According to PET-OMAD-S (machine-learned potential), NbZr3C4 (#166) (+1% biaxial strain in the (0001) plane) has a volume per atom of 12.4 Å³ per atom.

According to DFT-PBEsol, VTi2HfS8 (#10) has a formation energy per atom of -1.18 eV atom⁻¹.

According to DFT-PBE, TiCrAlC (P63mc) has a formation energy per atom of -0.48 eV atom⁻¹.

At the DFT-PBEsol level, Mn2SSe (#187) (at 20 GPa) shows a volumetric strain of -23.57 %.

According to PET-MAD-S 1.6 (machine-learned potential), TaSiC2 (#156) (remark: without LO-TO splitting) has an ω_max(Γ) of 836 cm^-1.

At the AIREBO (force field) level, a 2D slab of carbon (+2% uniaxial strain in its plane, at right angles to a shortest lattice vector) (remark: without LO-TO splitting) shows an ω_max(Γ) of 1796 cm^-1.

At the r2SCAN+D3(BJ) level, AuScO2 (P4/mmm) shows a mass per unit volume of 8.081 g/cm^3, a mean NN distance of 2.170 angstrom, a unit-cell edge length a of 4.012 angstrom, a lattice parameter c of 3.498 angstrom and a ⟨dNN⟩ (Sc site, 4-fold coordination) of 2.006 angstrom.

At the DFT-PBE level, Pb2HgSeTe2 (P-3m1) (remark: doubtful: the cell is unstable against strain in DFT) shows a second-order elastic constant C11 of 51.98 GPa, a second-order elastic constant C12 of 44.37 GPa, a second-order elastic constant C13 of 33.60 GPa, a second-order elastic constant C33 of 58.23 GPa and a second-order elastic constant C44 of -9.25 GPa.

At the DFT-r2SCAN level, MgGeNSb (#156) shows a formation energy per atom of -0.21 eV atom⁻¹.

At the PET-OMat-S (machine-learned potential) level, CuCo2 (#164) shows a bulk modulus B of 175 GPa.

According to GW (G0W0@PBEsol), GeSi3C4 (P3m1) (+0.75% biaxial strain in the (0001) plane) has a theoretical minimum direct band gap of 4.171 eV.

According to MACE-MPA-0 (machine-learned potential), K2TaNbO6 (P4/mmm) (at 15 GPa) has a volume per atom of 12.3 Å³ per atom.